DFT results

Task: estimate the RS-DDH result for the Zn_Nb defect in barium lanthanum niobium oxide Ba2LaNbO6 (C2/m) (1 in 4) (remark: doubtful).
Answer: calculated largest Eg near the Fermi energy 3.383 eV and total spin magnetic moment of the cell 1 Bohr magnetons

Task: estimate the HSE06 result for a neutral Br interstitial in LiBrF4 (I-4) (48-atom cell) (remark: doubtful).
Answer: calculated largest Eg near the Fermi energy 1.899 eV, total spin magnetic moment of the cell 0.000 Bohr magnetons and largest local magnetic moment (spin contribution) 0.000 Bohr magnetons

Task: estimate the HSE06 result for the Hf_Ag defect in chalcopyrite AgGaSe2 (I-42d) (1 in 8).
Answer: calculated largest Eg near the Fermi energy 0.927 eV and calculated HOMO-LUMO energy gap ΔEHL 0.000 eV
In the lab, undoped AgGaSe2 (chalcopyrite, I-42d) shows a band gap of 1.83 eV (300 K).

Q: What does AM05+U give for the neutral O_i defect in beryllium lanthanum chromium sulfide BeLa3CrS7 (P6_3) (24-atom cell) (remark: not the ground state)?
A: The calculated largest Eg near the Fermi energy is 1.123 eV and the calculated HOMO-LUMO energy gap ΔEHL is 1.123 eV.

Q: What does HSE12 give for Al6As5Sb (Pmm2)?
A: The calculated largest Eg near the Fermi energy is 1.762 eV and the calculated HOMO-LUMO energy gap ΔEHL is 1.762 eV.

Q: What does HSE06 give for the neutral Vac_Pb defect (site 2 of 4) in ordered Pb2CdSe1.5Te1.5 (Cm) (36-atom cell)?
A: The calculated largest Eg near the Fermi energy is 0.876 eV and the calculated HOMO-LUMO energy gap ΔEHL is 0.000 eV.

Task: estimate the HSE06 result for a neutral Rb vacancy in Rb2SrCdAs2 (P-4m2) (24-atom cell).
Answer: calculated largest Eg near the Fermi energy 0.801 eV, calculated HOMO-LUMO energy gap ΔEHL 0.043 eV, total spin magnetic moment of the cell 1 Bohr magnetons and largest local magnetic moment (spin contribution) 0.202 Bohr magnetons

Task: estimate the HSE06 result for the neutral Vac_O defect (next to 4 Mg and 2 Ni) in magnesium nickel oxide Mg5Ni3O8 (R-3m) (32-atom cell) (remark: doubtful: the moment doesn't fit the electron count, so bands are partly filled on this k-mesh).
Answer: calculated largest Eg near the Fermi energy 1.404 eV, calculated HOMO-LUMO energy gap ΔEHL 0.000 eV, total spin magnetic moment of the cell 10.5 Bohr magnetons and largest local magnetic moment (spin contribution) 1.704 Bohr magnetons